Calculated properties

GGA-PBEsol predicts that Na3AsS4 (space group P-42_1c) has an electron band mass of 0.57 m_0.